formula; space group; functional; lightness in the CIE L*a*b* color space; colour parameter a*; b*; C*_ab
europium(II,III) sulfide; I-43d; r2SCAN; 44; 0.00; -14; 14
LiTeI4; Cccm; r2SCAN+rVV10; 77; -2; 11; 12
TiPt2Cu; I4/mmm; r2SCAN; 80; -2; 1; 2
La2Zn4GaSi3; P-4m2; r2SCAN; 80; 1; 0.00; 1
Hf2Ni2Cu2InAl; P-4m2; r2SCAN; 70; 5; 4; 7
La4P2SeBr; P2/m; r2SCAN+rVV10; 43; -4; -18; 18
UCoSn; P-62m; r2SCAN; 79; -2; 4; 4
Ca2CoZnC; P4/mmm; r2SCAN; 77; -3; 0.00; 3
Sr2IrCu3Ge4; P-4m2; r2SCAN; 80; 3; 19; 19
Lu2In; P6_3/mmc; r2SCAN; 77; 6; 6; 9
BaAg4F12; Im-3m; r2SCAN; 92; -7; 19; 21
La3Sc2S7; C2/m; r2SCAN; 52; -1; -8; 8
Mg2Ga3; P4/mbm; r2SCAN; 89; -6; -4; 8
Ta3W; Pm-3n; r2SCAN; 81; -2; 1; 3
Pd2PtGa2; Cmc2_1; r2SCAN; 77; 2; 0.00; 2
Zr6NbIn5; Cmmm; r2SCAN; 78; -2; 2; 3
Ag3Sn4; C2/m; r2SCAN; 91; -1; 4; 4
PtAuZn4; C2/m; r2SCAN; 90; -1; 4; 4
MgPtZn4; F-43m; r2SCAN; 81; -1; -4; 4
La2Mg4RhPd; Amm2; r2SCAN; 81; -2; 5; 5
Nb4MoMn5; P4/mmm; r2SCAN; 81; 0.00; 0.00; 0.00
Zn5Ga8Al; I-4; r2SCAN; 92; 0.00; -1; 1
Sc3Rh5B2; P4/mbm; r2SCAN; 73; 3; 7; 7
ScMg2Ga3; P4/mmm; r2SCAN; 85; 1; 1; 2